Task: estimate the HSE06 result for RhCuAl4 [R-3m] (remark: doubtful: it includes the strain energy of another functional's geometry).
Answer: energy of formation -0.51 eV per atom